DFT results

MACE-MPA-0 (machine-learned potential) run on BaPb2Hf3O9 [Cmmm, No. 65] finished: min. optical phonon freq. at Γ (imag. as negative) = -104.0 cm⁻¹
DFT (PBEsol) run on TiNi2Pt [P4/mmm], +3% biaxial strain in the (001) plane, other dimensions held finished: average Fermi velocity = 1.778 10⁵ m/s, ΔE vs. the undeformed cell = 33.06 meV/atom, average in-plane stress (σxx + σyy)/2 (tensile > 0) = 13.47 GPa